Calculated properties

LaPt3Ga4 [P4/mmm, no. 123]
functional: r2SCAN
density of states at the Fermi level: 0.48 per eV per atom

KNaSi2O5 [P21/c, no. 14]
functional: r2SCAN shifted to the HSE06 gap
direct absorption onset at α = 1 μm⁻¹: 6.75 eV
calculated excess of the optical onset over the energy gap: 0.34 eV
direct absorption onset at α = 10 μm⁻¹: 8.35 eV
direct-transition absorption coefficient α(589 nm): 0.00 per μm
theoretical maximum power conversion efficiency of a 0.5 μm thick solar cell from direct absorption: 0.0 %

Ba2CuSnS5 [Cmc21]
functional: r2SCAN+rVV10
tin 5p occupation number per atom: 2.0
sulfur 3p occupation number per atom: 5.0
occupied S 3p band center relative to the Fermi level: -2.23 eV

Na2NbF7 [C2/c]
functional: r2SCAN
conduction-band density-of-states effective mass: 28 mₑ
effective density of states in the conduction band at room temperature: 3.7e+21 cm^-3
energy of the next conduction band above the lowest one: 0.00 eV
hole mass: 21 mₑ
effective hole mass for density of states calculations: 19 mₑ
effective density of states at the valence band edge at room temperature: 2e+21 cm^-3